cleavage of the Si–H bond in the SiGe cluster model Si(GeH3)(OH)2–H by HF in aqueous solution, associative alternative to the lowest reaction path identified, at 1 M etchant with 3 more explicit waters by ωB97M-V/C-PCM//B3LYP-D4 (remark: this method missed its lab check; a structure keeps a stray imaginary mode) => free energy of activation ΔG_act (25 °C, max. rise from reactants or any prior minimum) 75.9 kJ/mol
Si-O bond-breaking step in the wet etch of Si(OH)3-OSn(OH)3 (cluster model of Sn silicate) by aqueous F⁻, explicit solvation by 3 further H2O, 1 mol dm⁻³ etchant, by an associative mechanism by r2SCAN-D4/SMD//B3LYP-D4 (remark: this method missed its lab check; the metal has fewer neighbors than in many solids, so may react far more easily than its film; the metal may hold too few waters; forms with a further bridge, which can be much lower, were left out) => free energy of activation ΔG_act (25 °C, max. rise from reactants or any prior minimum) 52.8 kJ/mol, log10 of the reaction rate per bond in 1/s from the Eyring equation at 25 °C with 1 M etchant 3.5
aqueous-phase reaction of OH⁻ and N(CH3)4⁺ with the silicon cluster model Si(SiH3)F2-SiH3 that breaks the Si–Si bond, explicit solvation by 3 extra waters, 1 molar etchant in preassociated form, associative channel by ωB97M-V/C-PCM//B3LYP-D4 (remark: this method missed its lab check) => free energy of activation ΔG_act (25 °C, max. rise from reactants or any prior minimum) 36.4 kJ/mol, base-10 logarithm of the per-bond Eyring rate in s⁻¹ at 25 °C and a pre-associated etchant concentration of 1 mol L⁻¹ 6.4
the aqueous cleavage of the Si-Sn bond of SiF3-SnH3 (a cluster model of SiGeSn) by OH⁻, 3 further explicit waters, etchant at 1 mol/L, associative path by ωB97M-V/C-PCM//B3LYP-D4 (remark: this method missed its lab check; rough, as its top isn't a saddle) => free energy of activation ΔG_act (25 °C, max. rise from reactants or any prior minimum) 40.5 kJ/mol, log10 of the reaction rate per bond in 1/s from the Eyring equation at 25 °C with 1 M etchant 5.7
aqueous cleavage of the Si-N bond of Si(OH)2-NH in the ring Si(OH)2NH(SiH2NH)3 (a cluster model of silicon nitride) by F⁻, explicit solvation by 3 further H2O, 1 mol dm⁻³ etchant, by an associative mechanism by PBE0-D3(BJ)/SMD//B3LYP-D4 (remark: this method missed its lab check; ωB97M-V's Si-N barriers are far below those from measured etch rates) => free energy of activation ΔG_act (25 °C, max. rise from reactants or any prior minimum) 76.2 kJ/mol, log10 of the reaction rate per bond in 1/s from the Eyring equation at 25 °C with 1 M etchant -0.6
wet-etch step in which aqueous HF2⁻ breaks the Ge-Si bond of Ge(OSiH3)3-SiH3 (cluster model for SiGe with native oxide on top), associative alternative to the lowest reaction path identified, at 1 M etchant with 3 more explicit waters by ωB97M-V/C-PCM//B3LYP-D4 (remark: this method missed its lab check; ωB97M-V's barriers for Ge and SiGe are far above those from measured etch rates) => free energy of activation ΔG_act (25 °C, max. rise from reactants or any prior minimum) 174.0 kJ/mol
aqueous oxidation of the Si-H bond of Si(OSiH3)3-H (a cluster model of silicon's native oxide) by peracetic acid, stepwise oxidative pathway, 1 M etchant, 3 added explicit waters by PBE0-D3(BJ)/SMD//B3LYP-D4 (remark: this method missed its lab check) => free energy of activation ΔG_act (25 °C, max. rise from reactants or any prior minimum) 96.0 kJ/mol, log10 of the reaction rate per bond in 1/s from the Eyring equation at 25 °C with 1 M etchant -4.0
Si–Si bond oxidation by H2O2 in the presence of NH3 in water (SiH2(SiH3)-SiH3 cluster model of Si), 3 further explicit waters, etchant at 1 mol/L, its parts already together, an alternative to the lowest path found, one-step oxidation by PBE0-D3(BJ)/SMD//B3LYP-D4 (remark: this method missed its lab check) => free energy of activation ΔG_act (25 °C, max. rise from reactants or any prior minimum) 80.0 kJ/mol
aqueous-phase Al–O bond scission by HF + H3O⁺ in the Al2O3 model cluster AlF2(H2O)-OAl(OH)2(H2O), with 3 extra waters treated explicitly, 1 mol L⁻¹ preassembled etchant, metal first coordinates the incoming group by LC-ωPBE-D3(BJ)/SMD//B3LYP-D4 (remark: this method missed its lab check; the metal has fewer neighbors than in many solids, so may react far more easily than its film; the metal may hold too few waters; ωB97M-V's barriers on metals are below measured ones; forms with a further bridge, which can be much lower, were left out) => free energy of activation ΔG_act (25 °C, max. rise from reactants or any prior minimum) 39.8 kJ/mol, base-10 logarithm of the per-bond Eyring rate in s⁻¹ at 25 °C and a pre-associated etchant concentration of 1 mol L⁻¹ 5.8
Si(OSiH3)2(OH)–OSiH3 + H2O (aqueous Si–O cleavage assisted by HF, SiO2 cluster model), explicit solvation by 3 further H2O, 1 mol dm⁻³ etchant, by an associative mechanism by ωB97M-V/C-PCM//B3LYP-D4 (remark: this method missed its lab check) => free energy of activation ΔG_act (25 °C, max. rise from reactants or any prior minimum) 96.0 kJ/mol, log10 of the reaction rate per bond in 1/s from the Eyring equation at 25 °C with 1 M etchant -4.0
aqueous-phase Si–O bond scission in the SiO2 model cluster Si(OSiH3)2F-OSiH3 by H2O with the assistance of ethylenediamine (EDA), explicit solvation by 3 further H2O, 1 mol dm⁻³ etchant, by an associative mechanism by PBE0-D3(BJ)/SMD//B3LYP-D4 (remark: this method missed its lab check) => free energy of activation ΔG_act (25 °C, max. rise from reactants or any prior minimum) 45.7 kJ/mol, log10 of the reaction rate per bond in 1/s from the Eyring equation at 25 °C with 1 M etchant 4.8
aqueous-phase Si–O bond scission in the SiO2 cluster model Si(OH)2F-OSiH3 by HF in the presence of H3PO4, explicit solvation by 3 extra waters, 1 molar etchant in preassociated form, associative channel by LC-ωPBE-D3(BJ)/SMD//B3LYP-D4 (remark: this method missed its lab check) => free energy of activation ΔG_act (25 °C, max. rise from reactants or any prior minimum) 48.1 kJ/mol, base-10 logarithm of the per-bond Eyring rate in s⁻¹ at 25 °C and a pre-associated etchant concentration of 1 mol L⁻¹ 4.4